Task: estimate the rev-vdW-DF2 result for MoO2I2* dissociation to MoOI2* + O* on CO/Mo(321) with 7.2 CO species/nm² (lateral cell area: 1.11 nm²) (remark: this method missed its lab check on clean surfaces' barriers; the layer rearranges into a higher form than its reference, and a lower one may exist; it may split as it lands; the saddle has no imaginary mode on a rigid slab; the surface itself rearranges).
Answer: activation barrier from the adsorbed reactant 0.27 eV

Task: estimate the PBEsol on r2SCAN geometries result for substitutional Y on the Sc site in AlSc (Pm-3m) (remark: not checked against measurements).
Answer: solution energy (against bulk Y and bulk Sc) 0.23 eV

Q: What does DFT (LDA) give for Li-doped, O-deficient tetragonal HfO2 (P42/nmc) with Li on 6.25% of cation sites and compensating vacancies on 4.69% of O sites (stress-free, Hf30Li2O61 SQS supercell, one configuration) (remark: the same calculation in r2SCAN+rVV10 missed its lab check; the tetragonal cell is distorted, and is tetragonal only on average)?
A: The energy relative to the polar Pca21 phase is -38.9 meV per formula unit.

Q: What does optB88-vdW on rev-vdW-DF2 geometries give for an ordered monolayer of the sulfonic acid C4H10O3S (R-SO3H → RSO3* + ½ H2, R = butyl) on bare Al(111) (3.63 molecules per nm², 1 per cell) (remark: not checked against measurements; noisy by about 0.05 eV)?
A: The work function of the uncoated surface is 4.22 eV.

Q: What does r2SCAN+rVV10 give for the reaction Si-C + HBr → Si-Br + H-C of one molecule with one Si-C bond in Si42C10O64 model of amorphous silicon oxycarbide containing 9 at.% carbon and no hydrogen (at a representative 1.89 Å Si–C bond, with the attacked Si coordinated by 2 O and 2 C, and the leaving C by 4 Si at 82°, 112° and 120° to that bond) (remark: this method missed its lab check on reaction energies; the glass is a bond-switching model)?
A: The free energy of reaction (each gas at 1 bar, 25 °C) is 1.93 eV, the free energy of reaction (each gas at 1 bar, 400 °C) is 2.54 eV and the free energy of reaction (each gas at 1 bar, 900 °C) is 3.34 eV.

Q: What does optB88-vdW//rev-vdW-DF2 give for the reaction RuF5* → RuF4* + F* on Ru(0001) precovered with 7.9 NH per nm² (1.02 nm² cell) (remark: the same calculation in rev-vdW-DF2 missed its lab check on clean surfaces' barriers; the layer rearranges into a higher form than its reference, and a lower one may exist)?
A: The activation barrier from the adsorbed reactant is 0.56 eV, the energy of the transition state relative to the gas-phase reactant is -3.74 eV and the energy of the transition state less that on the clean surface, both relative to the gas is 0.50 eV.

Q: What does ωB97M-V/C-PCM//B3LYP-D4 give for Si-O bond cleavage in the borosilicate glass cluster model Si(OH)3-OB(OH)2 by HF together with H3PO4 in aqueous solution (3 extra explicit H2O, [preassociated etchant] = 1 M, associative mechanism) (remark: this method missed its lab check)?
A: The Gibbs energy of the reactant complex relative to the separated reactants (25 °C) is 22.9 kJ/mol, the Gibbs energy of the first transition state relative to the separated reactants (Si-F forms and 2 H transfers, 25 °C) is 66.9 kJ/mol, the Gibbs energy of the first intermediate relative to the separated reactants (adduct, 25 °C) is 18.4 kJ/mol, the Gibbs energy of the second transition state relative to the separated reactants (H transfer, 25 °C) is 32.4 kJ/mol, the Gibbs energy of the second intermediate relative to the separated reactants (adduct, 25 °C) is 13.0 kJ/mol and the Gibbs energy of the third intermediate relative to the separated reactants (adduct, 25 °C) is 20.1 kJ/mol.

Q: What does harmonic transition-state theory on RPBE//rev-vdW-DF2 give for the reaction Rh(EtCp)(cod)* → Rh(cyclo[C(CHCH3)CHCHCHCH])(cod)* + H* on Rh(211) (cod: 1,5-cyclooctadiene) (remark: an adsorbate's ring lies on the surface, and has nearly left its metal; the reactant is unbound in this method, so this means little)?
A: The log10 of the forward rate constant in s⁻¹ (200 °C) is 6.1, the log10 of the forward rate constant in s⁻¹ (300 °C) is 7.3 and the log10 of the forward rate constant in s⁻¹ (400 °C) is 8.1.